DFT results

compound, system, theory, remark, segregation energy from a substitutional site in bulk Cu (negative if bound) [eV]
Zr at the coincidence interface of Cu(111) with β-Si3N4(0001), "substituting on the most compressed Cu site, one solute atom per 0.50 nm², matched at 9:1 surface cells, rotated by 0°, Si3N4 strained by -0.3% and -0.3%", r²SCAN, "not checked against measurements; an idealized interface, with no sites tried inside the Si3N4", 0.35